Simulation summary

Crystal & Space group & expt. & Functional & Remark & E$_{f}$ [eV per atom] \\
\hline
NiAgIn & P3m1 & - & revPBE & - & 0.05 \\
BaSnS3 & P63/mmc & - & r2SCAN & - & -1.26 \\
GeSc2Se2Te2 & P1 & - & PBE & doubtful: it includes the strain energy of another functional's geometry & -0.94 \\
hexagonal AuAg & P$\bar{6}$m2 & Ag0.5Au0.5 (alloy, Fm-3m): formation enthalpy -0.95 kcal/mol (solid solution) & r2SCAN & - & -0.05 \\
hexagonal Cu$_{3}$S$_{2}$Se & P$\bar{6}$m2 & - & PBE & doubtful: it includes the strain energy of another functional's geometry & -0.16 \\
rhombohedral LuAP & R$\bar{3}$ & - & PBE & doubtful: it includes the strain energy of another functional's geometry & -3.10 \\
trigonal Zn$_{2}$Ga$_{2}$Se$_{5}$ & P$\bar{3}$m1 & - & MACE-MPA-0 (machine-learned potential) & doubtful: it includes the strain energy of another functional's geometry & -0.43 \\
orthorhombic BaSr$_{2}$Ru$_{3}$O$_{9}$ & Cmmm & - & PBEsol & doubtful: it includes the strain energy of another functional's geometry & -1.83 \\